Computed values

Formula, Space group, Functional, ε_2^inter(3 eV), ε_2^inter(5 eV)
BaAuBi, I41md, r2SCAN+rVV10, 9.3, 6.7